Calculated properties

CsCuHgSe$_{2}$ (space group Cmme, no. 67); r²SCAN+rVV10; effective mass of holes in the b direction 0.68 m_e; c-axis hole mass m$_{h}$,c 1.3 m_e; m$_{h}$* (∥ a) 1.4 m_e
GaPO$_{4}$·H$_{2}$O (space group C2/c, no. 15); r2SCAN; m$_{h}$* at 6° from [10$\bar{1}$] 1.9 m_e; effective mass of holes in the b direction 3.3 m_e; effective mass of holes in the [101] direction 4.6 m_e
C12H9ClN2O2Ru (space group P-1); r²SCAN+rVV10; m$_{h}$* at 21° from [10$\bar{1}$] 20 m_e; m$_{h}$* at 15° from [101] 39 m_e
N2H9InP2O8 (space group Fdd2); r2SCAN; m$_{h}$* (∥ a) 7.5 m_e; c-axis hole mass m$_{h}$,c 7.8 m_e